Within r2SCAN+rVV10, a RuAl(110)/Sr-terminated SrZrO3(010) (orthorhombic perovskite structure) stack (remark: this method failed a lab check: a work of adhesion's change between two substrates) is found to have a work of separation of 0.99 J/m², a work of adhesion (at most twice the metal's surface energy) of 0.99 J/m² and a contact angle of 129 degrees.

VB in contact with Si(001) was studied in DFT-r2SCAN, where its interface energy equals 2.05 J/m².

Ti5Ge3 in contact with SiGe(001) was studied in DFT-r2SCAN, where its interface energy equals 1.15 J/m².

Within r2SCAN with HSE06 band edges, RhSi in contact with CdTe(001) (remark: this method failed a lab check: a barrier's change between two contacts on one III–V crystal; this method failed a lab check: a barrier's change between two nitrides or other such compounds on Si or Ge) is found to have an electron barrier of 0.25 eV and a hole barrier of 0.99 eV.

Within r2SCAN+rVV10, the bcc Mo(100)/orthorhombic PtGeSe(010) interface (remark: this method failed a lab check: work of separation) is found to have a work of separation of 2.88 J/m².

Within DFT-r2SCAN, Hf in place of Ge or Si at the interface of SiO2 on Si0.75Ge0.25(001) (1.66×10¹⁴ per cm²) (remark: energies inside the oxide are probably several eV too high; a lone dopant may differ; an idealized interface; this method failed its lab check) is found to have an energy relative to the main interface site (in place of Si, in the interior of Si0.75Ge0.25) of 3.55 eV, an energy relative to the main interface site (in place of Si, in the sixth atomic layer of Si0.75Ge0.25) of 3.50 eV, an energy relative to the main interface site (in place of Ge, in the third atomic layer of Si0.75Ge0.25) of 3.40 eV, an energy relative to the main interface site (in place of Si, in the first atomic layer of Si0.75Ge0.25) of 1.21 eV, an energy relative to the main interface site (in place of Si, in the interface) of 0.00 eV and an energy relative to the main interface site (in place of Si, in the interior of SiO2) of 0.01 eV.

NbB2 in contact with H-terminated diamond(001) was studied in r2SCAN with HSE06 band edges (remark: this method failed its lab check), where its electron barrier equals 4.92 eV and its hole barrier equals 0.38 eV.

Within r2SCAN+rVV10, Pm-3m Cu3Au(110) on Pnma ScAlO3(001) (remark: this method failed a lab check: work of separation) is found to have a work of separation of 1.47 J/m².